Computed values

Within OFR2, Fe$_2$CoGe [No. 216] (remark: doubtful: it includes the strain energy of another functional's geometry) is found to have a formation energy of -0.2 eV per atom.
Within LAK, Ag2InBSe4 [I-4] (remark: doubtful: it includes the strain energy of another functional's geometry) is found to have a formation energy of -0.4 eV per atom.